Computed values

rutile titanium(IV) oxide (P42/mnm), Cr incorporated on the Ti sublattice, charge +1, spin 1/2, about C1 symmetry, nucleus: Ti with 6 O at 1.90 to 2.01 Å, 2.94 Å from the atom with the most spin | HSE06 (remark: hardly checked against measurements for such a metal) | principal ⁴⁷Ti hyperfine value (smallest in size) -7.12 MHz | principal ⁴⁷Ti hyperfine value (middle in size) -7.90 MHz | principal ⁴⁷Ti hyperfine value (largest in size) -9.28 MHz | core-polarization part of the isotropic ⁴⁷Ti hyperfine coupling 0.21 MHz